rev-vdW-DF2 predicts that VReSe4 (P-6m2) (4.5 GPa) has a magnetic moment per atom of 0.00 μB/atom. optB88-vdW predicts that PtNiAl3 (P3m1) ((11-20)-plane biaxial strain: -0.5%) has a near-Fermi-level density of states (DOS, window half-width ≈ 0.2 eV) of 0.208 states/eV per atom. MACE-MPA-0 (machine-learned potential) predicts that K2TaSbO6 (Fm-3m) (remark: without LO-TO splitting) has a highest phonon wavenumber at q = 0 (without LO–TO splitting) of 810 cm⁻¹. MACE-MPA-0 (machine-learned potential) gives LaBiScAlO6 (P4/n) an average volume per atom of 12.3 A^3/atom. PBE+D3(BJ) predicts that VSe2 (P-3m1) (applied [11-20]–[1-100] shear of +2.25%) (remark: doubtful) has a strain energy of 1.666 meV atom⁻¹. PET-OMAD-S (machine-learned potential) gives GeSc2Se2Te2 (I-4m2) a heat of formation of -0.97 eV per atom. DFT-PBEsol gives GaAlNAs (P3m1) a near-Fermi-level density of states (DOS, window half-width ≈ 0.2 eV) of 0.092 states/eV per atom. DFT-PBEsol predicts that zinc-blende GeC ((001)-plane biaxial strain: +1%) has a calculated minimum direct band gap of 3.208 eV. DFT-PBEsol gives Co4Ag (C2) a shortest Co–neighbor distance in the first coordination shell of 2.348 Å and a longest Co bond length in the first coordination shell of 2.961 Å. PET-MAD-S 1.6 (machine-learned potential) gives AlGaMgO4 (R3m) ((11-20)-plane biaxial strain: +2.4%) an average volume per atom of 10.5 A^3/atom. MACE-MPA-0 (machine-learned potential) gives TiCu (Pmma) (remark: without LO-TO splitting) a highest phonon wavenumber at q = 0 (without LO–TO splitting) of 233 cm⁻¹. DFT-PBEsol gives TaCo (P-6m2) an average volume per atom of 14.1 A^3/atom. As measured, Ag2S (β, acanthite, P21/c) has a density of 7.326 g/cm³. DFT-r2SCAN predicts that Ag2S (P212121) has a D_calc of 7.506 g/cm3, an avg. NN distance rNN of 2.572 Å, a cell parameter a of 4.331 Å, a b of 6.916 Å, a c-axis length of 7.320 Å and a min. NN distance for Ag of 2.552 Å. GW (G₀W₀@LDA) gives GaAlN2 (P3m1) a calculated minimum direct band gap of 4.124 eV. DFT-PBEsol gives NbTiV2Si4 (Pmmm) (+2% biaxial strain parallel to (010), zero out-of-plane strain) a calculated energy band gap of 0.00 eV. MACE-MPA-0 (machine-learned potential) gives FeIr2Ni4Ge (P4/mmm) (-1.5% biaxial strain parallel to (100), zero out-of-plane strain) a strain energy of 9.476 meV atom⁻¹ and an average of the two in-plane principal stresses (tension taken as positive) of -8.637 GPa.